First-principles data

Calculations on wurtzite LiBr with r2SCAN+rVV10 yield a modulus of rigidity of 7 GPa and a Young's modulus of elasticity of 19 GPa. Experiment gives LiBr (NaCl structure, Fm-3m) a shear modulus of 15.02 GPa (polycrystal, 298 K, Voigt-Reuss-Hill average of single-crystal constants, from single-crystal elastic constants) and a Young's modulus of 37.67 GPa (polycrystal, 298 K, Voigt-Reuss-Hill average of single-crystal constants, from single-crystal elastic constants).

With r2SCAN, we obtain for CaRh$_{5}$As$_{3}$ in Cmcm, No. 63 a modulus of rigidity of 46 GPa and a Young's modulus of elasticity of 126 GPa.

With r2SCAN+rVV10, we obtain for PbSe$_{3}$ in P2$_{1}$/m, No. 11 a modulus of rigidity of 11 GPa and a Young's modulus of elasticity of 29 GPa.

With r2SCAN, we obtain for Ti$_{4}$AlSb$_{2}$ in I4/mcm, No. 140 a modulus of rigidity of 55 GPa and a Young's modulus of elasticity of 137 GPa.

With r2SCAN, we obtain for Be$_{2}$SnGeP$_{4}$ in I$\bar{4}$, No. 82 a modulus of rigidity of 62 GPa and a Young's modulus of elasticity of 149 GPa.

With r2SCAN+U+rVV10, we obtain for CuTiF6 in P-1 a modulus of rigidity of 27 GPa and a Young's modulus of elasticity of 65 GPa.

With r2SCAN+U, we obtain for Sr2Fe2O5 in Fmmm a modulus of rigidity of 54 GPa and a Young's modulus of elasticity of 142 GPa.

Calculations on Ta$_{5}$Ga$_{3}$ in I4/mcm, No. 140 with r2SCAN yield a modulus of rigidity of 110 GPa and a Young's modulus of elasticity of 278 GPa.

Calculations on Ag$_{2}$GaBO$_{4}$ in I$\bar{4}$, No. 82 with r2SCAN yield a modulus of rigidity of 34 GPa and a Young's modulus of elasticity of 94 GPa.

Calculations on CuGeSiP$_{3}$ in Cm, No. 8 with r2SCAN yield a modulus of rigidity of 60.5 GPa and a Young's modulus of elasticity of 150 GPa.

With r2SCAN, we obtain for NbZn2Ga in P4/mmm a modulus of rigidity of 89 GPa and a Young's modulus of elasticity of 220 GPa.

Calculations on K$_{3}$Mg$_{2}$Cl$_{7}$ in I4/mmm, No. 139 with r2SCAN yield a modulus of rigidity of 15 GPa and a Young's modulus of elasticity of 37 GPa.

With r2SCAN, we obtain for Hf3TiC4 in Pm-3m a modulus of rigidity of 191 GPa and a Young's modulus of elasticity of 456 GPa.

Calculations on TiV$_{3}$O$_{9}$ in C2/m, No. 12 with r2SCAN+U yield a modulus of rigidity of 53.3 GPa and a Young's modulus of elasticity of 142 GPa.

With r2SCAN+rVV10, we obtain for Hg$_{2}$CdTe$_{3}$ in Cc, No. 9 a modulus of rigidity of 13 GPa and a Young's modulus of elasticity of 36 GPa.

Calculations on Ti$_{5}$Sn in P2$_{1}$/m, No. 11 with r2SCAN yield a modulus of rigidity of 51 GPa and a Young's modulus of elasticity of 132 GPa.

Calculations on VCo$_{5}$ in Cmmm, No. 65 with r2SCAN yield a modulus of rigidity of 105 GPa and a Young's modulus of elasticity of 265 GPa.

Calculations on CaTb$_{3}$Mn$_{4}$O$_{12}$ in Pm, No. 6 with r2SCAN yield a modulus of rigidity of 78 GPa and a Young's modulus of elasticity of 206 GPa.

Calculations on MnFeAl in P6$_{3}$/mmc, No. 194 with r2SCAN yield a modulus of rigidity of 89 GPa and a Young's modulus of elasticity of 220 GPa.

Calculations on Ca$_{2}$IrGe$_{2}$ in C2/m, No. 12 with r2SCAN yield a modulus of rigidity of 47 GPa and a Young's modulus of elasticity of 116 GPa.

Calculations on Hf$_{3}$Nb$_{2}$Ga$_{3}$ in P6$_{3}$/mcm, No. 193 with r2SCAN yield a modulus of rigidity of 92 GPa and a Young's modulus of elasticity of 228 GPa.

Calculations on Y$_{3}$Ni$_{2}$Si$_{2}$ in Pbcm, No. 57 with r2SCAN yield a modulus of rigidity of 48 GPa and a Young's modulus of elasticity of 125 GPa.

With r2SCAN+rVV10, we obtain for cubic antiperovskite Sr$_{3}$PN a modulus of rigidity of 44 GPa and a Young's modulus of elasticity of 105 GPa.

With r2SCAN+rVV10, we obtain for Cs2Th2Se5 in Cmce a modulus of rigidity of 18 GPa and a Young's modulus of elasticity of 47 GPa.